Task: estimate the PET-OMat-S (machine-learned potential) result for a neutral Zn-on-Cu antisite in Cu2ZnO4 in C2/c (28-atom cell, from the pure elements).
Answer: ΔEf -0.3 eV

Task: estimate the r2SCAN+SOC result for SrGaBi in No. 62.
Answer: DOS within ~0.4 eV of EF 0.201 states/eV per atom